Computed values

We ran PET-OMat-S (machine-learned potential) on the (11-20) surface of La4Te3S [R-3m] (6.5 Å film) and found that its surface energy σ is 0.69 J/m2.
When a tetragonal La4Ag2O(100) slab [No. 139] (12.4 Å film) is calculated with HSEsol (remark: doubtful: it includes the strain energy of another functional's geometry), the surface energy σ is 0.94 J/m2.
We ran r2SCAN meta-GGA on an orthorhombic sodium aluminum tetrafluoride(110) slab [No. 63] (3.5 Å film) and found that its surface energy σ is 0.58 J/m2.
We ran WC on a monoclinic La2Ni3Si2(001) slab [No. 12] (5.9 Å film) (remark: doubtful: it includes the strain energy of another functional's geometry) and found that its surface energy σ is 1.86 J/m2.
When a rhombohedral AcGaF6(11-20) slab [No. 166] (7.1 Å film) is calculated with HSE06 hybrid DFT, the surface energy σ is 0.26 J/m2.
We ran DFT (PBEsol) on the (100) surface of ErPd2Si2 [I4/mmm] (8.2 Å film) and found that its surface energy σ is 1.58 J/m2.
We ran DFT-LDA on the (10-10) surface of NiAl5 [P-3m1] (9.8 Å film) (remark: doubtful: it includes the strain energy of another functional's geometry) and found that its surface energy σ is 1.18 J/m2.
When the (001) surface of Ba2IrO4 [I4/mmm] (19.8 Å film) is calculated with TM (remark: doubtful: it includes the strain energy of another functional's geometry), the surface energy σ is 0.54 J/m2.
When a tetragonal Sr2PdGa10(101) slab [No. 139] (4.3 Å film) is calculated with PET-OMAD-S (machine-learned potential), the surface energy σ is 0.82 J/m2.
We ran HSE06 hybrid DFT on a triclinic LaAu3As2(100) slab [No. 2] (8.4 Å film) (remark: doubtful: it includes the strain energy of another functional's geometry) and found that its surface energy σ is 0.62 J/m2.
When a tetragonal In2GaP2Sb(100) slab [No. 119] (6.3 Å film) is calculated with DFT-LDA (remark: doubtful: it includes the strain energy of another functional's geometry), the surface energy σ is 0.70 J/m2.
When a tetragonal HfNb2N(100) slab [No. 129] (6.5 Å film) is calculated with mBEEF (remark: doubtful: it includes the strain energy of another functional's geometry), the surface energy σ is 2.38 J/m2.
We ran GAM on an orthorhombic Co4Ni(001) slab [No. 71] (6.1 Å film) (remark: doubtful: it includes the strain energy of another functional's geometry) and found that its surface energy σ is 2.73 J/m2.
When the (110) surface of Nb3Ir4Zn [P4/mmm] (4.0 Å film) is calculated with DFT (PBEsol), the surface energy σ is 2.64 J/m2.
We ran HSEsol on a tetragonal ordered W1.5Mo0.5Cr(101) slab [No. 123] (11.6 Å film) (remark: doubtful: it includes the strain energy of another functional's geometry) and found that its surface energy σ is 4.21 J/m2.
We ran DFT (PBEsol) on a hexagonal SrTiSn3(11-20) slab [No. 194] (6.9 Å film) and found that its surface energy σ is 1.03 J/m2.